Computed values

clean copper (111) surface, ordered monolayer of the carboxylic acid C11H5F17O2 (R-COOH → RCOO* + ½ H2, R = 1H,1H,2H,2H-perfluorodecyl), areal density 2.6 nm⁻², 1-molecule supercell by optB88-vdW on rev-vdW-DF2 geometries (remark: not checked against measurements; noisy by about 0.05 eV) -> work function of the unfunctionalized surface 5.09 eV